We ran MACE-MPA-0 (machine-learned potential) on hexagonal Nb4B2SnAs [P-6m2] and found that its bulk modulus is 191 GPa.
When trigonal In2Cu2AgNi [P3m1] is calculated with DFT-PBEsol, the bulk modulus is 123 GPa.
When monoclinic GaAl2InP3Sb [Pm] is calculated with DFT-PBEsol, the bulk modulus is 69 GPa.
We ran DFT-PBEsol on orthorhombic In3Au [Pmmn] and found that its bulk modulus is 57 GPa.
When tetragonal ZnAg2AsS4 [I-4] is calculated with PET-MAD-S 1.6 (machine-learned potential), the bulk modulus is 57 GPa.
When monoclinic Cd3Mg2STe4 [Cm] is calculated with DFT-PBEsol, the bulk modulus is 42 GPa.
When monoclinic Al2In3P5 [C2/m] is calculated with DFT-r2SCAN, the bulk modulus is 92 GPa.
We ran PET-OMat-S (machine-learned potential) on SrCaPd2Ag2 [Imm2] and found that its bulk modulus is 67 GPa.
We ran PET-OMat-S (machine-learned potential) on cubic MnRb2I6 [Fm-3m] and found that its bulk modulus is 8 GPa.
When tetragonal Pb2BeMgAs4 [I-4] is calculated with DFT-PBEsol, the bulk modulus is 53 GPa.
We ran PET-OMat-S (machine-learned potential) on rhombohedral NiCo3TaZr [R3m] and found that its bulk modulus is 189 GPa.
When rhombohedral ZrLa2SrO6 [R3] is calculated with SevenNet-0 (machine-learned potential), the bulk modulus is 97 GPa.
When HfZrAu2 [P4mm] is calculated with PET-OMat-S (machine-learned potential), the bulk modulus is 133 GPa.
We ran DFT-r2SCAN on Mn2Fe3Al3 [Immm] and found that its bulk modulus is 222 GPa.
We ran DFT-PBEsol on rhombohedral Al3Ga4P3As4 [R3m] and found that its bulk modulus is 77 GPa.
We ran PET-MAD-S 1.6 (machine-learned potential) on orthorhombic SnAg4Ba2Ge3 [Amm2] and found that its bulk modulus is 58 GPa.
When orthorhombic MgN6 [Fddd] is calculated with DFT-PBEsol (remark: doubtful: it relaxed to a cell whose proportions differ from the given one's by over 8%), the bulk modulus is 10 GPa.
We ran MACE-MPA-0 (machine-learned potential) on orthorhombic CdGePAs [I2_12_12_1] and found that its bulk modulus is 59 GPa.
We ran SevenNet-l3i5 (machine-learned potential) on hexagonal Ru3Mo [P6_3/mmc] and found that its bulk modulus is 304 GPa.
When cubic CoNb3C4 [Pm-3m] is calculated with DFT-r2SCAN, the bulk modulus is 293 GPa.
We ran DFT-PBEsol on cubic HfSr6O8 [Fm-3m] and found that its bulk modulus is 94 GPa.
We ran MACE-MPA-0 (machine-learned potential) on BaIn2Ga2 [I4/mmm] and found that its bulk modulus is 36 GPa.
When monoclinic Zn4TeSSe2 [Pm] is calculated with Stillinger-Weber (force field), the bulk modulus is 80 GPa.
When NbFeP [Pnma] is calculated with DFT-PBEsol, the bulk modulus is 271 GPa.
We ran SevenNet-l3i5+D3(BJ) (machine-learned potential) on chalcopyrite AlAgS2 [I-42d] and found that its bulk modulus is 72 GPa.
When hexagonal Ni5Cr [P-62m] is calculated with SevenNet-l3i5 (machine-learned potential), the bulk modulus is 236 GPa.
We ran DFT-PBEsol on full-Heusler AuBa2Sb and found that its bulk modulus is 37 GPa.
When tetragonal Al3Ni2Nb [P4/mmm] is calculated with WC, the bulk modulus is 164 GPa.
We ran PET-OMAD-S (machine-learned potential) on Hf6GaBi2 [P-62m] and found that its bulk modulus is 109 GPa.
When orthorhombic SnCu2SSe2 [Cmc2_1] is calculated with PET-OMat-S (machine-learned potential), the bulk modulus is 58 GPa.
We ran MACE-MPA-0 (machine-learned potential) on trigonal Ga2Zn4Ca3Sr3 [P3m1] and found that its bulk modulus is 28 GPa.
When orthorhombic Ni2Cu2RhTa [Imm2] is calculated with DFT-HSE06, the bulk modulus is 223 GPa.